Computed values

bare Co(0001), surface Co atom (bonded to 9 Co, and to Si and I of the adsorbate; 0.1 Å above the adsorbate-free surface's top heavy atom; one of 2 alike) beside reacted SiI4 (split into Si (on Co) and 4 × I (on Co)), coverage 1.19 per nm² | r²SCAN+rVV10 (remark: other products may be lower) | minimum Co–Co bond length: 2.45 Å | length of the longest cobalt–cobalt bond: 2.50 Å | interatomic distance of the Co-Si bond (substrate to adsorbate): 2.34 Å | interatomic distance of the Co-I bond (substrate to adsorbate): 2.74 Å